DFT results

| Crystal | Symmetry | Theory | Result |
|---|---|---|---|
| CaAg₄In₈ | I4/mmm, #139 | r2SCAN | mean interband ε2 from 800 to 2500 nm 77 |
| tin(II) monofluorophosphate | P2₁/c, #14 | r2SCAN+rVV10 shifted to the HSE06 gap | refractive index at long wavelengths 1.78; electronic permittivity 3.15; refractive index at 589 nm 1.81; birefringence at long wavelengths 0.050; birefringence at 589 nm 0.058; Abbe number 34 |